Simulation summary

DFT-r2SCAN gives CaCdSn2P4 (I-4, tetragonal) (remark: doubtful) a mean electronic relative permittivity of 9.006 and a long-wavelength refractive index (mean over directions) of 3.001. DFT (LDA) predicts that Ga4AlN3As2 (Imm2) has a theoretical band gap of 0.0 eV. r²SCAN+D3(BJ)-ATM gives Rb2Li2CaZnSe4 (C222) a mean electron mass of 0.33 electron masses. HSE12s gives beta-plumbic oxide (P4_2/mnm, tetragonal) (+2.4% biaxial strain in the (100) plane, other dimensions held) an energy relative to the unstrained cell of 18.79 meV/atom and a mean in-plane stress, positive in tension of 8.695 GPa. SOGGA gives MgCdO2 (R3m, rhombohedral) (at 4 GPa) (remark: doubtful) a static permittivity of 8. DFT-PBEsol gives Cd3HgSn4S4 (Cm) (+2% uniaxial strain along [001]) (remark: without LO-TO splitting) a top optical phonon of 245 cm⁻¹. DFT-PBEsol predicts that Hg4BeSe2Te3 (Imm2, orthorhombic) (remark: without LO-TO splitting) has a top optical phonon of 412 cm⁻¹. PET-OMAD-S (machine-learned potential) gives Cs2HfCl4Br2 (I4/mmm, tetragonal) a lowest optical phonon at the zone centre (negative if imaginary) of 31.47 cm⁻¹.